Computed values

Q: What does GGA-PBEsol give for Mo₃Al₅ (Pmmm)?
A: The density of states within about 0.2 eV of the Fermi level is 0.616 states/eV per atom.

Q: What does GGA-PBE give for ZrNb₂CN₂ (I4/mmm) (-1.5% biaxial strain in the (110) plane)?
A: The density of states within about 0.2 eV of the Fermi level is 0.386 states/eV per atom.

Task: estimate the GGA-PBE result for an atomically thin sheet of Ti₂VS₄Se₂ (on the lattice of Hf2VS4Se2).
Answer: density of states within about 0.2 eV of the Fermi level 0.516 states/eV per atom, spin polarisation near the Fermi level 88.81 % and largest spin moment on one atom 1.118 μB

Task: estimate the GGA-PBEsol result for BiSc₂InN₄ (P4/mmm) (-2% biaxial strain in the (001) plane).
Answer: density of states within about 0.2 eV of the Fermi level 0.147 states/eV per atom, energy relative to the unstrained cell 13.24 meV/atom and mean in-plane stress, positive in tension -8.249 GPa

Task: estimate the DFT-LDA result for Fe (Fm3̄m) (remark: doubtful).
Answer: density of states within about 0.2 eV of the Fermi level 1.543 states/eV per atom, mean Fermi velocity 3.929 10⁵ m/s, shear modulus (Hill average) 204.1 GPa, Young's modulus (Hill average) 511.2 GPa, elastic constant C11 509.6 GPa and elastic constant C12 260.5 GPa
As measured, Fe (Im-3m) has a shear modulus of 80 GPa (99.9+% purity) and a Young's modulus of 210 GPa (99% Fe).

Q: What does r²SCAN give for Zr3NbN4 (P-6m2)?
A: The density of states within about 0.2 eV of the Fermi level is 0.373 states/eV per atom.

Q: What does PW91 give for Si₄GeC₃ (P4̄3m) (+2% uniaxial strain along [111]) (remark: doubtful)?
A: The density of states within about 0.2 eV of the Fermi level is 0.101 states/eV per atom.

Q: What does r²SCAN give for NiHg₄ (Im3̄m)?
A: The density of states within about 0.2 eV of the Fermi level is 0.228 states/eV per atom.

Task: estimate the DFT-LDA result for a sheet of TiSnSSe3 (+3% uniaxial strain along a shortest lattice vector, other dimensions held).
Answer: density of states within about 0.2 eV of the Fermi level 0.239 states/eV per atom, energy relative to the unstrained cell 6.679 meV/atom and uniaxial stress, positive in tension 1.743 N/m

Q: What does revPBE give for TaPbSe₂ (P6̄m2) (at 1 GPa)?
A: The density of states within about 0.2 eV of the Fermi level is 0.438 states/eV per atom and the mean Fermi velocity is 5.019 10⁵ m/s.

Task: estimate the PBE+rVV10L result for PdPt3SiGe3 (Pm) (+0.8% biaxial strain in the (010) plane).
Answer: density of states within about 0.2 eV of the Fermi level 0.253 states/eV per atom

Q: What does DFT-LDA give for CoNi₂Cu (Cmmm)?
A: The density of states within about 0.2 eV of the Fermi level is 1.347 states/eV per atom, the mean Fermi velocity is 2.200 10⁵ m/s, the spin polarisation near the Fermi level is -72.42 % and the largest spin moment on one atom is 1.593 μB.

Q: What does GGA-PBEsol give for HfCrFe₂ (P4/mmm) (-3.6% uniaxial strain along [001])?
A: The density of states within about 0.2 eV of the Fermi level is 1.241 states/eV per atom, the mean Fermi velocity is 1.854 10⁵ m/s, the energy relative to the unstrained cell is 12.23 meV/atom and the uniaxial stress, positive in tension is -7.966 GPa.

Q: What does DFT-LDA give for CoCu2Sn (P-6m2) (remark: not the ground state)?
A: The density of states within about 0.2 eV of the Fermi level is 1.051 states/eV per atom, the mean Fermi velocity is 2.462 10⁵ m/s, the spin polarisation near the Fermi level is -46.89 % and the largest spin moment on one atom is 0.977 μB.

Q: What does DFT-LDA give for InB₃N₂As₂ (Pmm2) (remark: doubtful)?
A: The density of states within about 0.2 eV of the Fermi level is 0.026 states/eV per atom.

Q: What does GGA-PBEsol give for TiMo (Pm3̄m)?
A: The density of states within about 0.2 eV of the Fermi level is 1.674 states/eV per atom, the mean Fermi velocity is 4.306 10⁵ m/s and the energy relative to the Cmmm structure is 51.32 meV/atom.

Task: estimate the GGA-PBEsol result for LiZn (R3̄m).
Answer: density of states within about 0.2 eV of the Fermi level 0.333 states/eV per atom and mean Fermi velocity 9.713 10⁵ m/s

Task: estimate the r²SCAN result for ScNb₃ (P2/m) (-2% uniaxial strain along [100]).
Answer: density of states within about 0.2 eV of the Fermi level 1.229 states/eV per atom

Q: What does WC give for K₂NaWF₆ (Fm3̄m)?
A: The density of states within about 0.2 eV of the Fermi level is 1.639 states/eV per atom.

Q: What does revPBE give for NiCoB₂ (P2₁/m) (-1.5% uniaxial strain along [100])?
A: The density of states within about 0.2 eV of the Fermi level is 0.476 states/eV per atom.

Q: What does GGA-PBEsol give for Hf3ZrN4 (Imm2)?
A: The density of states within about 0.2 eV of the Fermi level is 0.246 states/eV per atom.

Task: estimate the revPBE result for Fe2Co3Pt (Cmmm).
Answer: density of states within about 0.2 eV of the Fermi level 0.814 states/eV per atom, spin polarisation near the Fermi level -63.55 % and largest spin moment on one atom 2.758 μB

Q: What does GGA-PBE give for NiZnInAs (P3m1) (on the lattice of NiZnInSb)?
A: The density of states within about 0.2 eV of the Fermi level is 0.472 states/eV per atom and the mean Fermi velocity is 6.014 10⁵ m/s.

Task: estimate the GGA-PBE result for Nb₄CN₃ (Pmm2) (at 9 GPa).
Answer: density of states within about 0.2 eV of the Fermi level 0.376 states/eV per atom

Q: What does DFT-LDA give for FeSbTe₄ (P2/m)?
A: The density of states within about 0.2 eV of the Fermi level is 0.604 states/eV per atom.

Task: estimate the WC result for a sheet of MoReSe4 (+2.25% uniaxial strain along a shortest lattice vector, other dimensions held).
Answer: density of states within about 0.2 eV of the Fermi level 0.566 states/eV per atom

Task: estimate the r²SCAN result for Sr₂TiNbO₆ (P4/mmm) (-0.8% biaxial strain in the (100) plane).
Answer: density of states within about 0.2 eV of the Fermi level 0.201 states/eV per atom

Q: What does GGA-PBE give for TiAl5 (C2/m) (on the lattice of NiAl5)?
A: The density of states within about 0.2 eV of the Fermi level is 0.489 states/eV per atom.

Task: estimate the rev-vdW-DF2 result for Pt₃Se₄Te₂ (P3̄m1) (remark: doubtful).
Answer: density of states within about 0.2 eV of the Fermi level 0.305 states/eV per atom

Q: What does GGA-PBE give for CoPtAl₅ (Cm) (on the lattice of CoNiAl5)?
A: The density of states within about 0.2 eV of the Fermi level is 0.383 states/eV per atom.

Task: estimate the DFT-LDA result for Zr2InC MAX phase (P63/mmc).
Answer: density of states within about 0.2 eV of the Fermi level 0.295 states/eV per atom

Q: What does DFT-LDA give for LaCo₂Si (R3̄m)?
A: The density of states within about 0.2 eV of the Fermi level is 0.843 states/eV per atom and the mean Fermi velocity is 2.602 10⁵ m/s.